Computed values

At the scalar-relativistic r2SCAN level, an isolated Ni⁰–Cd⁰ atom pair (lowest state found, a positive value means Cd is the positive end of the dipole) shows a dipole at 1.3 Å internuclear separation of -0.92 D, a dipole at 1.4 Å internuclear separation of -0.91 D, a dipole at 1.5 Å internuclear separation of -0.69 D, a dipole at 1.6 Å internuclear separation of -0.42 D, a dipole at 1.8 Å internuclear separation of 0.25 D and a dipole at 2 Å internuclear separation of 0.33 D. At the scalar-relativistic r2SCAN level, an isolated Ti⁰–Bi⁰ atom pair (lowest state found, a positive value means Bi is the positive end of the dipole) shows a dipole at 0.7 Å internuclear separation of -2.65 D, a dipole at 0.8 Å internuclear separation of -2.03 D, a dipole at 0.9 Å internuclear separation of -3.18 D, a dipole at 1 Å internuclear separation of -4.18 D, a dipole at 1.1 Å internuclear separation of -4.91 D and a dipole at 1.2 Å internuclear separation of -1.93 D. According to PBE0-D3(BJ), gaseous GeCl3Br has a molecular dipole of 0.41 D, an E_HOMO of -9.18 eV, a calculated HOMO-LUMO energy gap of 6.49 eV, a zero-point vibrational energy (ZPVE) of 13.8 kJ/mol, an absolute entropy at 298 K (standard state) of 371 J/(mol K) and a wavenumber of the strongest IR-active mode in the harmonic approximation of 451 cm-1. According to PBE0-D3(BJ), gaseous Hf(OMe)4(OMe2) has a molecular dipole of 1.33 D, an E_HOMO of -7.15 eV, a calculated HOMO-LUMO energy gap of 6.90 eV, a zero-point vibrational energy (ZPVE) of 648.4 kJ/mol, an absolute entropy at 298 K (standard state) of 650 J/(mol K) and a wavenumber of the strongest IR-active mode in the harmonic approximation of 1199 cm-1.